We ran mTASK on Sr3InPO3 (P6_3/mmc, No. 194) (remark: doubtful) and found that its hole effective mass (harmonic mean over directions) is 0.835 m_0.
When K2GeH6 (Fm-3m) is calculated with LDA, the hole effective mass (harmonic mean over directions) is 0.666 m_0, the Voigt–Reuss–Hill shear modulus is 13.59 GPa, the Young's modulus (Voigt–Reuss–Hill average) is 34.43 GPa, the elastic tensor component C11 is 39.61 GPa and the elastic tensor component C12 is 17.15 GPa.
We ran HLE17 on LaZrPO6 (P312) (remark: doubtful) and found that its hole effective mass (harmonic mean over directions) is 1.471 m_0.
We ran r2SCAN on SrCa2PbTe4 (P2/m, No. 10) (remark: doubtful) and found that its hole effective mass (harmonic mean over directions) is 1.014 m_0.